hcp Ru Σ13 (314̄0)[0001] symmetric tilt grain boundary containing Si, substitutional at a Ru site 2.5 Å from the GB plane, one solute per 0.83 nm²; r2SCAN (remark: this method missed its lab check); E_seg vs. substitutional solute in bulk Ru (E_seg < 0: segregation favored) -0.22 eV